Formula	Case	Functional	Remark	Result
reaction Si$_2$H$_6$* → SiH$_3$SiH$_2$* + H* on Si-terminated tetragonal MoSi$_2$(112) precovered with 2.4 (CH$_3$)$_3$CN per nm²	1.65 nm² cell	harmonic transition-state theory on RPBE//rev-vdW-DF2	-	log10 of the reverse rate coefficient in s⁻¹ per surface site at 300 °C, for unit coverages of the reacting species 0.4; log10 γ (reaction probability per gas-phase collision with the surface, no blocking by the layer, 300 °C) -17.0
reaction Mo(CH2CHCH2)Cp(CO)2* + H* → Mo(CH2CHCH2)(CO)2* + CpH* on Mo(321)	-	harmonic transition-state theory on r2SCAN+rVV10//rev-vdW-DF2	the same calculation in rev-vdW-DF2 missed its lab check on barriers; the barrier may be far too high, as the path may not begin at the reactant's lowest pose; only an estimate, as no saddle converged	log10 of the reverse rate coefficient in s⁻¹ per surface site at 300 °C, for unit coverages of the reacting species -2.5